1. gas-phase reaction InMe2(dmp) + HF → InMe2F + NMe2Pr, dmp: 3-dimethylaminopropyl: ωB97M-V//PBE0-D3(BJ) (remark: not checked against measurements) reaction enthalpy at 298 K -45.8 kJ mol⁻¹, Gibbs free energy of reaction at 298 K and 1 bar -65 kJ mol⁻¹, Gibbs free energy of reaction at 500 K and 1 bar -77 kJ mol⁻¹, Gibbs free energy of reaction at 700 K and 1 bar -87 kJ mol⁻¹
2. SiO2(101) surface (α-cristobalite) bearing 4.9 OH/nm² as single silanols, reaction O-SiMe3* + H → O-SiMe2* + CH4 (ligand's removal by a hydrogen atom; following O-H* + SiMe3(NMe2) → O-SiMe3* + HNMe2; the grafted Si is bonded to one O of the surface), A = 1.63 nm² per surface cell: r2SCAN+rVV10 zero-point energy correction to the activation energy from the adsorbed state 0.12 eV, change in the transition-state energy on including ZPE, versus separated reactants 0.12 eV, zero-point vibrational energy (ZPVE) correction to the adsorption energy of the reactant before it reacts 0.00 eV, ΔE_ZPE of the overall reaction, from separated reactants to separated products 0.19 eV
3. Al2O3 film on the As-terminated GaAs(001) substrate, Al atom (bonded to 5 O at 1.74 to 2.08 Å; 5.2 Å into the amorphous Al2O3 from the interface) in a stack: PBEsol ΔSCF on HSE06 geometries (remark: atoms' shifts narrowly missed their lab check; one small model of the interface; the frozen core made Al's shifts 12% off in test molecules) ΔBE(Al 2p) vs. the amorphous Al2O3 interior mean 0.07 eV, Al 2p XPS shift (initial-state part, referenced to the average peak position inside the amorphous Al2O3 film) 0.04 eV, screening contribution to the Al 2p binding energy shift relative to the average in the amorphous Al2O3 interior 0.03 eV
4. the aqueous cleavage of the Si-Si bond of Si(OH)3-SiH3 (a cluster model of silicon) by NH2O⁻, 3 further explicit waters, etchant at 1 mol/L, associative path: ωB97M-V/SMD//B3LYP-D4 (remark: this method missed its lab check; B3LYP-D4 and ωB97M-V disagree, so the saddle may be misplaced) gas-phase electronic contribution to the activation free energy at 25 °C 38.6 kJ mol⁻¹, continuum solvation component of the Gibbs free energy barrier at 25 °C 8.2 kJ mol⁻¹, ZPE correction to the activation free energy at 25 °C -6.9 kJ mol⁻¹, ΔH‡_thermal (25 °C, excl. ZPE) 1.7 kJ mol⁻¹, −TΔS contribution to ΔG‡ at 25 °C -2.3 kJ mol⁻¹
5. tetragonal copper dialuminide (CuAl2) (I4/mcm), interstitial O paired with Ti substituting for Al, θ phase, 96-atom host supercell: DFT (r2SCAN) Ti–O distance in the lowest-energy configuration found 3.68 angstrom
6. amorphous Si3N4 with surface densities of 4.3 NH2 and 4.3 NH per nm², dicarbonyl(cyclopentadienyl)cobalt adsorbed, A = 1.16 nm² per cell: r2SCAN+rVV10 (remark: one patch of a glass that a learned potential made; the slab has a lower form) change in surface dipole moment per simulation cell upon adsorption (positive when its positive end faces outward) -0.23 e Å, zero-point energy correction to the adsorption energy 0.02 eV, ΔS_ads (harmonic, 250 °C, 1 bar) -172 J/(mol K)
7. the gas-phase dissociative ionization e⁻ + Nb(NtBu) → Nb + NtBu⁺ (rearranged) + 2 e⁻: B2GP-PLYP-D3(BJ)//ωB97X-D3(BJ) (remark: not checked against measurements) Eth (thermochemical, 0 K) 11.60 eV
8. Al(111) (clean surface), C atom (bonded to 3 H and Si; one of 3 alike) of intact adsorbed SiMe3(NMe2), adsorbate coverage of 0.91 per nm²: PBEsol ΔSCF on r2SCAN+rVV10 geometries (remark: not checked against measurements; the hole is probably overscreened in this small cell) C 1s binding energy plus the adsorbate-free surface's work function, minus the 1s binding energy of C bonded to 3 H and one Si in gas-phase Me3SiNMe2 -0.61 eV
9. vapor-phase elimination of atomic F from C2F3Br to give CF2CBr, parent molecule: bromotrifluoroethylene: r2SCAN-D4//ωB97X-D3(BJ) (remark: not checked against measurements) bond dissociation energy D_0 4.87 eV
10. bulk crystalline ScF3 (Pm-3m), etch reaction ScF3(s) + HI(g) → ScF2I(g) + HF(g): ωB97M-V//r2SCAN+rVV10 (remark: only r2SCAN+rVV10 has a lab check's verdict) overall reaction energy per removed atom 3.96 eV
11. Fe-doped tetragonal (P42/nmc) Hf0.5Zr0.5O2 with Fe on 18.8% of cation sites and compensating vacancies on 4.69% of O sites, σ = 0, single SQS configuration, Hf13Zr13Fe6O61: DFT (r2SCAN) (remark: not checked against measurements; the tetragonal cell is distorted, and is tetragonal only on average) shortest pseudocubic lattice parameter 5.066 angstrom, intermediate-length cell edge in the pseudocubic setting 5.094 angstrom, largest pseudocubic lattice parameter 5.153 angstrom
12. bare amorphous HfO2, ligand transfer O* + COCl2 → O-COCl* + Cl*, which hands Cl to a top Hf atom (originally bonded to 5 O), 1.19 nm² cell: ωB97M-V//r2SCAN+rVV10 (remark: not checked against measurements; one patch of a glass that a learned potential made) adsorption energy before reaction (negative if bound) -1.15 eV, reaction energy relative to the separated reactants -3.38 eV, product energy relative to the isolated reactants, at the most favourable site found -3.97 eV
13. gaseous HfCl4(AsH3), name: (arsine)tetrachlorohafnium: ωB97M-V//ωB97X-D3(BJ) Hf 5d character of the excess-electron orbital in the relaxed anion 56 %, Cl 3p character of the excess-electron orbital in the relaxed anion 12 %, H 1s character of the excess-electron orbital in the relaxed anion 7 %, Hf 6s character of the excess-electron orbital in the relaxed anion 7 %, contribution from outside the free atoms' occupied shells to the extra electron's orbital in the optimised anion 13 %, √⟨r²⟩ of the excess-electron orbital at the anion's equilibrium structure 2.0 angstrom
14. adlayer of C* on ScSi(010) (Sc/Si termination, c < a < b), in-plane cell area 1.16 nm²: rev-vdW-DF2 (remark: the surface itself rearranges) work function at a coverage of 12.0 per nm² 3.71 eV, average Bader charge per adsorbate at a coverage of 12.0 nm⁻² -2.38 e
15. amorphous In-Zn-O with In:Zn = 1:2, In atom (bonded to 6 O; 2.78 Å from the defect) at interstitial H (charge -1; as a hydroxyl; nearest metals Zn at 2.4 Å, In at 2.4 Å, In at 2.8 Å, Zn at 3.0 Å and In at 3.0 Å): DFT (r2SCAN) (remark: not checked against measurements; a learned potential made the glass; it may ionize in a larger cell; metals trap two of the electrons, and in HSE06 such forms are almost never as stable as charge +1; without the cell's charged background, about 0.2 eV higher per unit of positive charge; with the core hole its sign may differ) initial-state contribution to the In 1s binding energy shift from the average over In atoms in the defect-free film -0.24 eV, ΔEB(In 1s, initial state) with respect to the same site in the defect-free cell -0.19 eV
16. am-InGaZnO4 with a surface OH concentration of 6.9 per nm², surface Ga atom (bonded to 4 O, and to O of the adsorbate; 2.7 Å below the adsorbate-free surface's top heavy atom) beside the adsorbed product of the step O-MoO2Cl* + H2O → O-MoO2(OH)* + HCl (earlier: MoO2Cl2 binds at O-H and loses Cl as HCl), adsorbate coverage of 0.86 per nm²: r2SCAN on r2SCAN+rVV10 geometries (remark: one small patch, and a learned potential made the glass; the surface is metastable, as it has a lower form; the product may have lower forms) atoms-in-molecules (AIM) charge on Ga in the ground state 1.95 e, net Bader charge of the core-ionized gallium atom, core-hole charge included 2.34 e